Q: What does PBEsol give for neutral V_Pt (next to 3 Ge, 4 Pt and 2 Si) in Pt6Ge3Si (C2/m) (30-atom cell)?
A: The density of states N(E) averaged over approximately EF ± 0.4 eV is 0.350 states/eV per atom.

Q: What does PBEsol give for a neutral H interstitial in Ca2SnBiO6 (R3) (30-atom cell)?
A: The density of states N(E) averaged over approximately EF ± 0.4 eV is 0.102 states/eV per atom.

Task: estimate the rVV10 result for Au_Ta (14-fold site) in Ta2Se (P4/nmm) (1 in 16).
Answer: density of states N(E) averaged over approximately EF ± 0.4 eV 0.644 states/eV per atom

Q: What does PBEsol give for C substituting for N in V3Ga2N (P4132) (12.5% C)?
A: The density of states N(E) averaged over approximately EF ± 0.4 eV is 0.616 states/eV per atom.

Task: estimate the SG4 result for Cu_Zn in Ta2FeIr2NiZn2 (P-4m2) (1 in 8).
Answer: density of states N(E) averaged over approximately EF ± 0.4 eV 0.497 states/eV per atom

Task: estimate the HSE06 result for neutral Te_Ti in Ti4SnTe8 (I-4m2) (26-atom cell).
Answer: density of states N(E) averaged over approximately EF ± 0.4 eV 0.206 states/eV per atom, spin polarization around the Fermi energy 20.34 %, M_tot per cell 3.183 Bohr magnetons and largest local magnetic moment (spin contribution) 0.949 Bohr magnetons

Task: estimate the r2SCAN result for a neutral Cu-on-La antisite in La2PdCu3As4 (P-4m2) (30-atom cell).
Answer: density of states N(E) averaged over approximately EF ± 0.4 eV 0.347 states/eV per atom

Task: estimate the WC result for neutral Pt_i in CaPt2GeSi (P4/nmm) (30-atom cell).
Answer: density of states N(E) averaged over approximately EF ± 0.4 eV 0.401 states/eV per atom